When double perovskite NaLa2TaO6 (+2% uniaxial strain along [100]) is calculated with GGA-PBEsol, the volume is 14 Å³/atom.

When YCrF6 (R-3) (-4.5% biaxial strain in the (0001) plane) is calculated with GGA-PBEsol, the volume is 15 Å³/atom.

When Sr2ZrSnO6 (Pm) is calculated with GGA-PBEsol (remark: doubtful), the hole mass (harmonic mean over directions) is 3.833 m_e.

When Sn2PbSi (C2/m) is calculated with r²SCAN, the volume is 32 Å³/atom.

When CuMo5 (Cmmm) is calculated with vdW-DF3-opt2, the volume is 15 Å³/atom.

We ran GGA-PBEsol on BeCd3Se2Te2 (C2) and found that its energy of formation is -0.5 eV/atom.

When ordered In0.5Al0.5Sb0.25As0.75 (P-4m2) (+1.5% uniaxial strain along [001], other dimensions held) is calculated with GGA-PBEsol (remark: without LO-TO splitting), the top optical phonon is 343 cm-1.

We ran HISS+SOC on ordered TaCuSiAs0.5P0.5 (P4mm) (on the lattice of Zr2Cu2Si2AsP) and found that its theoretical band gap is 0.0 eV.

When AgInSiSe4 (I-4) is calculated with MS1, the hole mass (harmonic mean over directions) is 1.095 m_e.

When B5PAsSb3 (R3m) is calculated with GGA-PBEsol (remark: without LO-TO splitting), the top optical phonon is 753 cm-1.

When SnSTe (C2/m) (+1.6% biaxial strain in the (100) plane, other dimensions held) is calculated with HSE, the theoretical band gap is 0.0 eV.

We ran HSE on Hf2NiSi2 (Immm) (on the lattice of Hf2PdSi2) and found that its lowest optical phonon at the zone centre (negative if imaginary) is 117.2 cm⁻¹.